When ScAgGa (space group P-6m2) is calculated with MACE-MPA-0 (machine-learned potential), the enthalpy of formation is -0.45 eV/atom. We ran BEEF-vdW on Rb$_4$Br$_3$I (space group No. 65) and found that its enthalpy of formation is -1.91 eV/atom.